PBE predicts that CNNbZr (space group P4/mmm, #123) has a density of states within about 0.2 eV of the Fermi level of 0.369 states/eV per atom and a mean Fermi velocity of 7.712 10⁵ m/s.